Within r2SCAN, LiSc2Cl6 [R3, rhombohedral] is found to have a width of the fully spin-polarized energy window below the VBM of 3.73 eV and an E_CBM(opposite spin) − E_CBM of 0.07 eV.
Within r2SCAN+U+rVV10, NH4V3O7 [P-1, triclinic] is found to have a width of the fully spin-polarized energy window below the VBM of 2.07 eV and an E_CBM(opposite spin) − E_CBM of 0.26 eV.
Within r2SCAN+U, Rb2UI2Cl4 [I4/mmm, tetragonal] is found to have a width of the fully spin-polarized energy window below the VBM of 0.63 eV and an E_CBM(opposite spin) − E_CBM of 0.92 eV.
Ac2RuO6 [P21/c] was studied in r2SCAN, where its width of the fully spin-polarized energy window below the VBM equals 0.79 eV and its E_CBM(opposite spin) − E_CBM equals 0.52 eV.
Within r2SCAN+rVV10, Rb4(O2)Br3 [C2/c, monoclinic] is found to have a width of the fully spin-polarized energy window below the VBM of 0.45 eV and an E_CBM(opposite spin) − E_CBM of 2.07 eV.
Rb3CeAc2Te6 [C2/m, monoclinic] was studied in r2SCAN+rVV10, where its width of the fully spin-polarized energy window below the VBM equals 0.79 eV and its E_CBM(opposite spin) − E_CBM equals 0.27 eV.
Within r2SCAN+U, LaTi6O12 [Cm] is found to have a width of the fully spin-polarized energy window below the VBM of 2.98 eV and an E_CBM(opposite spin) − E_CBM of 0.14 eV.
Tl2AcPuS4 [P2/m] was studied in r2SCAN+rVV10, where its width of the fully spin-polarized energy window below the VBM equals 0.65 eV and its E_CBM(opposite spin) − E_CBM equals 0.92 eV.